TiMnRuSn [F-43m] by PBEsol+DMFT → largest paramagnetic-state d-shell local moment at long times 1.252 Bohr magnetons, largest unscreened (instantaneous) d-shell local moment 2.261 Bohr magnetons
Sr3HfNb2O9 [P4/mmm], V(Sr) (q = 0) (site 2 of 2), simulation box of 30 atoms by PBEsol+DMFT → largest paramagnetic-state d-shell local moment at long times 0.167 Bohr magnetons, largest unscreened (instantaneous) d-shell local moment 1.422 Bohr magnetons
Mg4FeCu15In4 [R3m] by PBEsol+DMFT → largest paramagnetic-state d-shell local moment at long times 2.281 Bohr magnetons, largest unscreened (instantaneous) d-shell local moment 2.534 Bohr magnetons
CsMnF4 [P4/n], Cd(Mn), substituted fraction x = 1/4 by PBEsol+DMFT → largest paramagnetic-state d-shell local moment at long times 3.918 Bohr magnetons, largest unscreened (instantaneous) d-shell local moment 3.978 Bohr magnetons
MgV2O4 [I4_1/amd] by PBEsol+DMFT (remark: not the ground state) → largest paramagnetic-state d-shell local moment at long times 1.919 Bohr magnetons, largest unscreened (instantaneous) d-shell local moment 2.139 Bohr magnetons
WTi2C2Si [P6_3/mmc] by PBEsol+DMFT → largest paramagnetic-state d-shell local moment at long times 0.090 Bohr magnetons, largest unscreened (instantaneous) d-shell local moment 1.560 Bohr magnetons
HfFe6Ge4Si2 [P6/mmm] by PBEsol+DMFT → largest paramagnetic-state d-shell local moment at long times 0.872 Bohr magnetons, largest unscreened (instantaneous) d-shell local moment 1.867 Bohr magnetons
CsCl-type RhIn, Pb(In), substituted fraction x = 1/16 by PBEsol+DMFT → largest paramagnetic-state d-shell local moment at long times 0.105 Bohr magnetons, largest unscreened (instantaneous) d-shell local moment 1.140 Bohr magnetons
Fe2Ga3 [P-3m1], (0001)-oriented surface, 19.5 Å thick by PBEsol+DMFT → largest paramagnetic-state d-shell local moment at long times 1.848 Bohr magnetons, largest unscreened (instantaneous) d-shell local moment 2.336 Bohr magnetons
WMo3Se4Te4 [Pmm2], Ta substituting for Mo (site 3 of 3), 1 in 6 by PBEsol+DMFT → largest paramagnetic-state d-shell local moment at long times 0.213 Bohr magnetons, largest unscreened (instantaneous) d-shell local moment 1.785 Bohr magnetons
Co2NiAl4 [R3m] by PBEsol+DMFT → largest paramagnetic-state d-shell local moment at long times 0.367 Bohr magnetons, largest unscreened (instantaneous) d-shell local moment 1.428 Bohr magnetons, m*/m_band 1.532
Hf2MoPb [P4/mmm] by PBEsol+DMFT → largest paramagnetic-state d-shell local moment at long times 0.030 Bohr magnetons, largest unscreened (instantaneous) d-shell local moment 1.658 Bohr magnetons, m*/m_band 1.024
Ag6TaNbTe8 [P-4m2] by PBEsol+DMFT → largest paramagnetic-state d-shell local moment at long times 0.082 Bohr magnetons, largest unscreened (instantaneous) d-shell local moment 1.727 Bohr magnetons
V6Mo [P-1] by PBEsol+DMFT → largest paramagnetic-state d-shell local moment at long times 0.316 Bohr magnetons, largest unscreened (instantaneous) d-shell local moment 1.909 Bohr magnetons, m*/m_band 1.319
Cr5Mn, (100) film, about 13 Å thick ({100} on the underlying cubic axes), with Mo for the outermost Cr by PBEsol+DMFT → largest paramagnetic-state d-shell local moment at long times 0.396 Bohr magnetons, largest unscreened (instantaneous) d-shell local moment 2.010 Bohr magnetons, m*/m_band 1.264
YNiAl2 [Cmcm] by PBEsol+DMFT → largest paramagnetic-state d-shell local moment at long times 0.022 Bohr magnetons, largest unscreened (instantaneous) d-shell local moment 0.981 Bohr magnetons, m*/m_band 1.047
SrCuRhSb2 [P4/nmm], (100)-oriented surface, 9.1 Å thick by PBEsol+DMFT → largest paramagnetic-state d-shell local moment at long times 0.066 Bohr magnetons, largest unscreened (instantaneous) d-shell local moment 1.150 Bohr magnetons, m*/m_band 1.056
Pt2PdSe6 [P-31m] by PBEsol+DMFT → largest paramagnetic-state d-shell local moment at long times 0.052 Bohr magnetons, largest unscreened (instantaneous) d-shell local moment 0.944 Bohr magnetons, m*/m_band 1.028
Hf5TiC3N3 [P3m1], V(N) (q = 0) (site 1 of 3), simulation box of 36 atoms by PBEsol+DMFT → largest paramagnetic-state d-shell local moment at long times 0.062 Bohr magnetons, largest unscreened (instantaneous) d-shell local moment 1.496 Bohr magnetons
ZrCoSi [Pnma] by PBEsol+DMFT → largest paramagnetic-state d-shell local moment at long times 0.156 Bohr magnetons, largest unscreened (instantaneous) d-shell local moment 1.414 Bohr magnetons, m*/m_band 1.211
MnPt6Ni5 [P2/m], (001)-oriented surface, 6.5 Å thick by PBEsol+DMFT → largest paramagnetic-state d-shell local moment at long times 3.889 Bohr magnetons, largest unscreened (instantaneous) d-shell local moment 4.003 Bohr magnetons
MoN [P3m1], Sn(Mo), substituted fraction x = 1/18 by PBEsol+DMFT → largest paramagnetic-state d-shell local moment at long times 0.132 Bohr magnetons, largest unscreened (instantaneous) d-shell local moment 1.722 Bohr magnetons
Ba3NiSb2O9 [P-3m1], V(Sb) (q = 0), simulation box of 30 atoms by PBEsol+DMFT → largest paramagnetic-state d-shell local moment at long times 1.550 Bohr magnetons, largest unscreened (instantaneous) d-shell local moment 1.713 Bohr magnetons
Zn3V2O8 [Cmce], Co(Zn) (site 1 of 2), substituted fraction x = 1/6 by PBEsol+DMFT → largest paramagnetic-state d-shell local moment at long times 2.833 Bohr magnetons, largest unscreened (instantaneous) d-shell local moment 2.869 Bohr magnetons